First-principles data

r2SCAN meta-GGA gives CaScLiS3 (space group C2/m, monoclinic) a mean bond length between the Sc site and its 6 nearest neighbours of 2.590 Å.
HSE06 hybrid DFT predicts that Li2ScBiTe4 (space group P2/m, monoclinic) has a mean bond length between the Sc site and its 6 nearest neighbours of 2.964 Å.